{"compound": "ZrPtGa", "space_group": "P-62m", "method": "RPBE", "remark": "not checked against measurements; the lattice has imaginary phonons at 295 K in one or more functionals", "ballistic conductance per unit area across the (0001) plane [×10¹⁵ S/m²]": 0.513, "ballistic conductance per unit area across the (10-10) plane [×10¹⁵ S/m²]": 0.0695, "ballistic conductance per unit area across the (11-20) plane [×10¹⁵ S/m²]": 0.0690, "ballistic conductance per unit area across the (10-11) plane [×10¹⁵ S/m²]": 0.444, "mean ballistic G/A, averaged over all planes [×10¹⁵ S/m²]": 0.263}
{"compound": "intermetallic CaCu9Cd2", "space_group": "P4/mbm", "system": "relaxed using the r2SCAN functional", "method": "LAK", "ballistic conductance per unit area across the (001) plane [×10¹⁵ S/m²]": 0.592, "ballistic conductance per unit area across the (100) plane [×10¹⁵ S/m²]": 0.685, "ballistic conductance per unit area across the (110) plane [×10¹⁵ S/m²]": 0.671, "ballistic conductance per unit area across the (101) plane [×10¹⁵ S/m²]": 0.625, "ballistic conductance per unit area across the (111) plane [×10¹⁵ S/m²]": 0.651}
{"compound": "intermetallic TaIr", "space_group": "Pmma", "method": "r2SCAN+SOC", "remark": "not checked against measurements; the lattice has imaginary phonons at 295 K in one or more functionals", "ballistic conductance per unit area across the (001) plane [×10¹⁵ S/m²]": 0.687, "ballistic conductance per unit area across the (100) plane [×10¹⁵ S/m²]": 0.537, "ballistic conductance per unit area across the (010) plane [×10¹⁵ S/m²]": 0.953, "ballistic conductance per unit area across the (110) plane [×10¹⁵ S/m²]": 0.950, "ballistic conductance per unit area across the (101) plane [×10¹⁵ S/m²]": 0.679, "ballistic conductance per unit area across the (011) plane [×10¹⁵ S/m²]": 0.944}
{"compound": "LaCu2Si2 (lanthanum copper silicide)", "space_group": "I4/mmm", "method": "TASK", "remark": "not checked against measurements", "ballistic conductance per unit area across the (001) plane [×10¹⁵ S/m²]": 0.499, "ballistic conductance per unit area across the (100) plane [×10¹⁵ S/m²]": 0.476, "ballistic conductance per unit area across the (110) plane [×10¹⁵ S/m²]": 0.447, "ballistic conductance per unit area across the (101) plane [×10¹⁵ S/m²]": 0.484, "ballistic conductance per unit area across the (111) plane [×10¹⁵ S/m²]": 0.459, "mean ballistic G/A, averaged over all planes [×10¹⁵ S/m²]": 0.487}
{"compound": "intermetallic Li2Sn5", "space_group": "P4/mbm", "system": "relaxed using the r2SCAN functional", "method": "r2SCAN+SOC", "ballistic conductance per unit area across the (001) plane [×10¹⁵ S/m²]": 0.625, "ballistic conductance per unit area across the (100) plane [×10¹⁵ S/m²]": 0.633, "ballistic conductance per unit area across the (110) plane [×10¹⁵ S/m²]": 0.579, "ballistic conductance per unit area across the (101) plane [×10¹⁵ S/m²]": 0.646, "ballistic conductance per unit area across the (111) plane [×10¹⁵ S/m²]": 0.665}